We ran GGA-PBEsol on the (100) surface of Sc2SbSe (Pnma) (16.9 Å film) and found that its E_surf is 1.3 J m⁻².
We ran GGA-PBEsol on a neutral Fe-on-Pt antisite (site 1 of 2) in Fe2Pt3 (Fdd2) (30-atom cell) and found that its DOS near EF (about ±0.4 eV) is 0.882 states/eV per atom, its spin polarization near the Fermi level is -42.69 %, its net spin magnetization integrated over the cell is 44.58 μ_B and its highest spin moment of any atom is 3.034 μ_B.
We ran r²SCAN on Ga4AlAsSb4 (Cm) and found that its lattice parameter a is 14.17 Å, its lattice parameter b is 4.286 Å and its c lattice constant is 10.47 Å.
When ScZrAl (No. 107) is calculated with HSE06 (remark: doubtful: it includes the strain energy of another functional's geometry), the formation energy is -0.3 eV per atom.
We ran HSE06 on neutral V_N (site 1 of 2) in Y3Sc2AlN6 (No. 12) (pure-element reservoirs, 36-atom supercell) (remark: doubtful: it includes the strain energy of another functional's geometry) and found that its ΔEf is 3.4 eV.
When ScSbS3 (No. 11) is calculated with r2SCAN+rVV10, the CBM effective mass is 0.72 mₑ.
We ran EV93 on a neutral Ni vacancy in Pd2NiZn (P4/mmm) (32-atom cell) and found that its DOS near EF (about ±0.4 eV) is 0.883 states/eV per atom, its spin polarization near the Fermi level is -46.46 %, its net spin magnetization integrated over the cell is 4.65 μ_B and its highest spin moment of any atom is 0.702 μ_B.
When HfVO4 (No. 26) is calculated with LDA, the DOS near EF (about ±0.4 eV) is 0.280 states/eV per atom, the spin polarization near the Fermi level is 62.51 % and the highest spin moment of any atom is 0.950 μ_B.
We ran r2SCAN+rVV10 on neutral Ge_Si in ordered TiSi0.5Ge1.5 (No. 21) (36-atom simulation cell) and found that its DOS near EF (about ±0.4 eV) is 0.362 states/eV per atom.
We ran GGA-PBEsol on neutral V_Se (site 2 of 4) in Ge6SSe4Te (No. 1) (pure-element reservoirs, 24-atom supercell) and found that its ΔEf is 2.1 eV.
We ran r2SCAN+D3(BJ)+SOC on neutral Ag_Au (next to 2 Pd and 6 Sn) in Pd3Au4AgSn8 (No. 164) (48-atom simulation cell) and found that its DOS near EF (about ±0.4 eV) is 0.354 states/eV per atom.
When AgGeSiP3 (010) (No. 8) (3.8 Å thin film) is calculated with r²SCAN, the E_surf is 0.6 J m⁻².
We ran r2SCAN+rVV10 on Sn_Ga in CuCd2GaS4 (No. 8) (1 in every 4 substituted) (remark: doubtful: the moment doesn't fit the electron count, so bands are partly filled on this k-mesh) and found that its calculated gap between the highest occupied and lowest unoccupied levels is 0.000 eV.
When PbMn2O6 (P-31m) is calculated with CHGNet 0.3.0 (machine-learned potential) (remark: not the ground state), the c44 is 50.07 GPa, the Voigt-Reuss-Hill Poisson ratio ν_VRH is 0.329, the longitudinal wave speed cL in a polycrystal is 5.325 km/s, the transverse acoustic velocity vT in polycrystalline form is 2.687 km/s and the elastic-constant Debye temperature TD is 398.4 K.
When La_Sr in ordered Ba0.5Sr0.5Al2 (No. 216) (1 in every 4 substituted) is calculated with SG4, the substitutional energy is -0.8 eV.
When Mg2CoBr6 (P-31m) is calculated with HSEsol, the calculated energy band gap is 3.5 eV.